{"compound": "tetragonal BeMgSi2Sb4", "space_group": "I-4", "method": "derived from AMSET without the carriers' screening of phonons (r2SCAN's bands fitted to HSE06's, with spin-orbit coupling), and from the phonons' Boltzmann equation (r2SCAN)", "peak figure of merit with holes at 900 K for the lattice scaled from 300 K": 0.612}
{"compound": "AgAlS2", "space_group": "P3m1", "method": "r2SCAN meta-GGA", "bulk modulus [GPa]": 84}
{"compound": "tetragonal GaBe2CuTe4", "space_group": "I-42m", "method": "an optimally tuned hybrid with spin-orbit coupling", "calculated band gap [eV]": 1.6}
{"compound": "Ni2PdSi4", "space_group": "R-3m", "method": "r2SCAN meta-GGA", "shear modulus [GPa]": 70, "Young's modulus [GPa]": 186}